Calculated properties

rhombohedral Ga2Al2N3P(11-20) (space group R3m), 4.9 Å thick film
functional: HISS
ionization energy: 5.60 eV

Pd3AuCu (space group C2/c), (001) surface, 4.5 Å film
functional: r²SCAN
near-Fermi-level density of states (DOS, window half-width ≈ 0.2 eV): 1.421 states/eV per atom

orthorhombic TiRu3Al2 (space group Cmmm)
functional: GGA-PBEsol
mean atomic volume: 13.5 Å³/atom

monoclinic InGa5As5Sb (space group Pm), neutral Ga vacancy (V_Ga) (site 5 of 5), supercell of 24 atoms
functional: vdW-DF3-opt1
calculated occupied-unoccupied gap: 0.000 eV

Pd5Ag7Sn3Sb (space group Pm), Zn substituting for Ag (site 6 of 7), 1 in 14
functional: SOGGA
near-Fermi-level density of states (DOS, window half-width ≈ 0.4 eV): 0.384 states/eV per atom

tetragonal Y5AgCu2 (space group I4/mcm)
functional: DFT-LDA
near-Fermi-level density of states (DOS, window half-width ≈ 0.4 eV): 1.256 states/eV per atom

triclinic MgMnVP2O8F2 (space group P-1), neutral P vacancy (Vac_P), supercell of 30 atoms
functional: r2SCAN+rVV10
total spin moment ms of the cell: 7 μ_B

tetragonal InAl2P2As(100) (space group I-4m2), 6.0 Å thick film
functional: GGA-PBEsol
electron affinity χ: 5.02 eV